Calculated properties

Task: estimate the GGA-PBEsol result for TiSiO4 [P2/c] (at 16 GPa) (remark: doubtful).
Answer: hole effective mass (harmonic mean over directions) 1.526 m_e

Task: estimate the GGA-PBE result for Al3GaY2N6 [Cm, #8] (remark: doubtful).
Answer: hole effective mass (harmonic mean over directions) 2.485 m_e